MoVSe2Te2 (P3m1)
functional: r2SCAN+rVV10
average DOS within approximately ±0.4 eV of the Fermi level: 0.228 states/eV per atom
spin polarisation of the electronic states near the Fermi level: 14.53 %
max. atomic spin moment ms: 1.126 μB

L12 Ni3Ge, Au replacing Ni (Au_Ni), with 16.7% gold
functional: HISS
average DOS within approximately ±0.4 eV of the Fermi level: 0.296 states/eV per atom